Within DD-PBE0 on HSE06 geometries, a substitutional Si impurity at the Hf site next to an O interstitial in monoclinic hafnium(IV) oxide (charge +1, spin 1/2, about C1 symmetry, nucleus: Hf with 8 O at 2.03 to 2.68 Å, 2.68 Å from the atom with the most spin) (remark: the isotropic part lacks core polarization) is found to have an isotropic ¹⁷⁷Hf hyperfine coupling a of -4.58 MHz and an axial ¹⁷⁷Hf hyperfine coupling b (A∥ = a + 2b) of -0.23 MHz.